DFT results

amorphous mixed oxide of indium, gallium and zinc in the atomic proportions 3:1:1, In atom (with a share of the trapped electrons; neighbours O at 2.16, 2.22, 2.25, 2.32 and 2.33 Å; nearest metal In at 2.88 Å; 1.8 Å from the defect) at an O vacancy (charge 0; the missing O was bonded to 3 In; nearest metals In at 1.7 Å, In at 1.8 Å, In at 2.2 Å, In at 3.2 Å and Ga at 3.6 Å) / DFT-r2SCAN (remark: a learned potential made the glass) / sphere-projected s population difference for the same atom (defective minus defect-free) 0.09
magnesium aluminate spinel (Fd-3m, no. 227), interstitial As, Δμ_i = 0 for all elements, relative to the elemental phases / DFT-HSE06 (remark: a lower state may be missing; not checked against measurements) / ΔE_f(q = -1) with the Fermi energy at the VBM 14.31 eV
interstitial N in the subsurface of Al-terminated θ-CuAl2(001), least tightly bound of 7 adsorbed N per cell (9.6 per nm²), incorporated at its most favorable site 2.15 to 4.3 Å into the slab, with the others kept on the surface / RPBE on rescaled rev-vdW-DF2 geometries (remark: the same calculation in rev-vdW-DF2 missed its lab check on pure metals; the layer reconstructs the surface, and other reconstructions may be lower; a whole plane shifted sideways, so it may depend on the slab's size; metastable, as a structure with another adatom moved lies lower; reference state: metastable, as a structure with another adatom moved lies lower) / energy with respect to surface-adsorbed N -0.37 eV
amorphous Ga-Zn-O with Ga:Zn = 5:1, Ga atom (bonded to 5 O; 2.50 Å from the defect) at interstitial H (charge -1; as a hydroxyl; nearest metals Ga at 2.5 Å, Ga at 2.6 Å, Ga at 2.6 Å, Ga at 2.7 Å and Ga at 2.8 Å) / DFT-r2SCAN (remark: such values missed their lab check; a learned potential made the glass; metals trap two of the electrons, and in HSE06 such forms are almost never as stable as charge +1) / ⁷¹Ga NMR quadrupolar coupling parameter C_Q 12.8 MHz / EFG tensor asymmetry 0.19
amorphous In-Ga-O with In:Ga = 3:1, O atom (bonded to 4 In; 3.45 Å from the defect) at an O vacancy (charge 0; the missing O was bonded to 2 In and 2 Ga; nearest metals Ga at 1.8 Å, In at 1.9 Å, Ga at 2.2 Å, In at 2.7 Å and Ga at 3.3 Å) / DFT-r2SCAN (remark: not checked against measurements; a learned potential made the glass; it may ionize in a larger cell; with the core hole its sign may differ) / O 1s XPS binding energy shift (initial-state approximation) referenced to the mean of all O sites in the defect-free film -0.06 eV / initial-state oxygen 1s core-electron binding energy minus that of the same atom without the defect -0.17 eV
reaction in which HF in water splits the Si–N bond of SiH-NH at one vertex of a Si4(NH)6 cage mimicking silicon nitride (all other vertices bearing H), 3 additional explicit water molecules, 1 M etchant, associative mechanism / ωB97M-V/SMD//B3LYP-D4 (remark: this method missed its lab check; in ωB97M-V/SMD it lies below a neighboring minimum, so is no barrier from that side) / free energy of the second transition state (Si–N bond breaking) relative to the isolated reactants at 25 °C -54.3 kJ mol⁻¹
(0001) face of bare ruthenium, ordered monolayer of the phosphonic acid C12H11O3P (R-PO(OH)2 → RPO3H* + ½ H2, R = biphenyl-4-yl), surface density 4.54 molecules per nm², 2 in each cell / rev-vdW-DF2 (remark: this kind of calculation missed its lab check; such tilts were far too large) / mean θ_tilt (tail axis to surface normal) 5.5 deg
organosilicate glass (SiCOH) with two methyl groups to three Si (modelled as Si27C18O45H54), one He atom / transition-state theory on r2SCAN on r2SCAN+rVV10 geometries (remark: not checked against measurements; the glass is a bond-switching model; uncertain by an order of magnitude or more; a real film may be far more permeable; in some cells the gas only turns or shifts at the saddle, or a lower path may be missing, or what the saddle joins is unconfirmed, or the barrier is only a lower bound for its path) / log10 permeability in mol/(m s Pa) at 25 °C (dilute-gas limit, median of 5 cells) -14.9 / log10 permeability in mol/(m s Pa) at 200 °C (dilute-gas limit, median of 5 cells) -14.0 / log10 permeability in mol/(m s Pa) at 400 °C (dilute-gas limit, median of 5 cells) -13.6
gaseous MoH(OH)(CO)5 / ωB97X-D3(BJ) / molecular dipole moment 1.02 D
amorphous SiO2 with 4.1×10¹⁴ OH/cm², reaction O-[C5H13O2Si]* + MoCl5 → O-MoCl4* + [C5H13O2Si]Cl at a full inhibitor layer of trimethoxy(propyl)silane (bound by Si(nPr)(OMe)3 + H* → SiC5H13O2* + CH4O; 2.8 per nm²), 10 Pa gas pressure, 1.45 nm² cell / transition-state theory on rev-vdW-DF2//r2SCAN+rVV10 (remark: not checked against measurements; an unconfirmed saddle; one patch of a glass that a learned potential made; the separated products may be too high; the slab has a lower form; with estimated vibrations) / log10 of the site-normalised net rate (s⁻¹) at 250 °C, parallel reactions not considered -19.6 / log10 of the site-normalised net rate (s⁻¹) at 400 °C, parallel reactions not considered -15.4 / log10 of the site-normalised net rate (s⁻¹) at 550 °C, parallel reactions not considered -12.7
Si dangling bond with back-bonds to two Si and one O near the interface between SiO2 and Si0.75Ge0.25(001) pseudomorphic to Si, 0.7 Å into the Si0.75Ge0.25 from interface 2, total charge 0, reaction: Si• + H2O → Si-OH + H / LC-ωPBE (remark: one path at one site in one model; the released atom ends up bonded, not free; an end point may not be fully relaxed; not checked against measurements) / final-state energy relative to the isolated neutral dangling bond and gas-phase H2O 0.01 eV
monoclinic ZrO2 (P21/c), vacancy of O next to interstitial H, charge -2, spin 1/2, on the O site with 4 Zr at a mean 2.21 Å, about C1 symmetry, nucleus: O with 4 Zr at 2.13 to 2.29 Å, 2.29 Å from the atom with the most spin / DFT-HSE06 / ¹⁷O HFC principal value A_ii (lowest in magnitude) -0.24 MHz / ¹⁷O principal hyperfine coupling constant (middle by magnitude) -1.04 MHz / oxygen-17 hyperfine interaction tensor eigenvalue farthest from zero -9.72 MHz / core-polarization contribution to the ¹⁷O isotropic hyperfine coupling constant 1.35 MHz